{"compound": "H interstitial near the amorphous Al2O3/amorphous InGa3Zn2O8 interface", "system": "d = 2.4 Å from interface 2 into a-Al2O3, bonding: 1 O (q = +1), 2 Al (q = -1)", "method": "r²SCAN", "remark": "one site in one model; one charge is only metastable; the same calculation in HSE06 missed its lab check", "+1/0 CTL referenced to the VBM of amorphous InGa3Zn2O8 [eV]": 4.71, "+1/-1 CTL referenced to the VBM of amorphous InGa3Zn2O8 [eV]": 3.13}
{"compound": "V_Ga–H complex near the a-HfO2/a-InGa3Zn2O8 interface", "system": "in the amorphous InGa3Zn2O8, 3.0 Å away from interface 1", "method": "r²SCAN", "remark": "one site in one model; one charge is only metastable; the glass itself may hold the carrier; the passivant doesn't stay bonded at the defect; the defect moves or rebonds away from this site; includes a wider rearrangement of the stack; its depth differs with its charge; the same calculation in HSE06 missed its lab check", "+3/+1 CTL referenced to the VBM of amorphous InGa3Zn2O8 [eV]": -0.02, "+2/+1 CTL referenced to the VBM of amorphous InGa3Zn2O8 [eV]": -0.54}